{"compound": "Mg at the coincidence interface of Mo(110) with TiN(001)", "system": "one solute atom per 0.84 nm², matched at 12:10 surface cells, rotated by 26.2°, TiN strained by -1.9% and -4.1%", "method": "RPBE", "remark": "not checked against measurements; an idealized interface, with no sites tried inside the TiN", "solute binding energy at the most stable site relative to a substitutional site in bulk Mo, negative if bound [eV]": -0.69}
{"compound": "Ca at the bcc Mo Σ9 (114)[1-10] symmetric tilt GB", "system": "Mo-site substitution at the site of greatest compression, GB area per solute 0.84 nm²", "method": "r2SCAN meta-GGA", "remark": "this method missed its lab check", "energy of the segregated solute minus that of the solute on a substitutional site in bulk Mo [eV]": 0.60}
{"compound": "Cr at the coincidence interface of Mo(110) with Ta-terminated WC-type TaN(0001)", "system": "substituting for Mo 3.5 Å from the interface plane, one solute atom per 1.05 nm², matched at 15:14 surface cells, rotated by 0.4°, TaN strained by 1.4% and -0.7%", "method": "r2SCAN meta-GGA", "remark": "not checked against measurements; an idealized interface, with no sites tried inside the TaN", "energy of the segregated solute minus that of the solute on a substitutional site in bulk Mo [eV]": -0.02}